First-principles data

With transition-state theory on HSE06-D3(BJ)//r2SCAN+rVV10, we obtain for trimethylaluminium adsorbed on a full inhibitor layer of acetic acid (bound by AcOH + OH* → C2H3O2* + H2O; 3.4 per nm²), less one molecule per cell, on amorphous SiO2 surface bearing 4.1 OH groups per nm² (lateral cell area: 1.45 nm²) (remark: not checked against measurements; one patch of a glass that a learned potential made; the slab has a lower form; with estimated vibrations) a Arrhenius activation energy of molecular desorption (250 °C) of 1.03 eV, a log10 of the rate constant of molecular desorption in s⁻¹ (150 °C) of 6.2, a log10 of the rate constant of molecular desorption in s⁻¹ (250 °C) of 8.6 and a log10 of the rate constant of molecular desorption in s⁻¹ (350 °C) of 10.2.
With transition-state theory on rev-vdW-DF2//r2SCAN+rVV10, we obtain for (cyclopentadienyl)trimethoxohafnium adsorbed on amorphous Al2O3 surface bearing 7.2 OH groups per nm² (lateral cell area: 1.11 nm²) (remark: not checked against measurements; one patch of a glass that a learned potential made; the slab has a lower form) a Arrhenius activation energy of molecular desorption (250 °C) of 1.51 eV, a log10 of the rate constant of molecular desorption in s⁻¹ (150 °C) of 4.7, a log10 of the rate constant of molecular desorption in s⁻¹ (250 °C) of 8.2, a log10 of the rate constant of molecular desorption in s⁻¹ (350 °C) of 10.5 and a log10 of the rate constant of molecular desorption in s⁻¹ (450 °C) of 12.2.
With transition-state theory on r2SCAN+rVV10, we obtain for tetrakis(tert-butoxo)hafnium adsorbed on a full inhibitor layer of acetic acid (bound by AcOH + NH2* → C2H3O2* + NH3; 4.3 per nm²) on a-Si3N4 with 4.3 NH2/nm² and 4.3 NH/nm² (lateral cell area: 1.16 nm²) (remark: not checked against measurements; crowded by its periodic images; one patch of a glass that a learned potential made; the slab has a lower form; with estimated vibrations) a Arrhenius activation energy of molecular desorption (250 °C) of 0.85 eV, a log10 of the prefactor of molecular desorption in s⁻¹ (250 °C) of 20.8, a log10 of the rate constant of molecular desorption in s⁻¹ (150 °C) of 10.7 and a log10 of the rate constant of molecular desorption in s⁻¹ (250 °C) of 12.6.
Calculations on tetrakis(ethylmethylamido)hafnium adsorbed on a full inhibitor layer of pyridine (bound by pyridine → C5H4N* + ½ H2; 4.7 per nm²), less one molecule per cell, on W (110), bare (lateral cell area: 1.48 nm²) with transition-state theory on r2SCAN+rVV10 (remark: not checked against measurements; with estimated vibrations) yield a Arrhenius activation energy of molecular desorption (250 °C) of 1.03 eV, a log10 of the prefactor of molecular desorption in s⁻¹ (250 °C) of 20.4, a log10 of the rate constant of molecular desorption in s⁻¹ (150 °C) of 8.2, a log10 of the rate constant of molecular desorption in s⁻¹ (250 °C) of 10.5 and a log10 of the rate constant of molecular desorption in s⁻¹ (350 °C) of 12.1.
With transition-state theory on optB88-vdW//r2SCAN+rVV10, we obtain for HfCl4 adsorbed on a full inhibitor layer of 1,2,4-triazole (bound by triazole → C2H3N3*; 3.8 per nm²), less one molecule per cell, on bare Ru(0001) (1.57 nm² cell) (remark: not checked against measurements; with estimated vibrations) a Arrhenius activation energy of molecular desorption (250 °C) of 2.27 eV, a log10 of the rate constant of molecular desorption in s⁻¹ (150 °C) of -9.5, a log10 of the rate constant of molecular desorption in s⁻¹ (250 °C) of -4.3 and a log10 of the rate constant of molecular desorption in s⁻¹ (350 °C) of -0.8.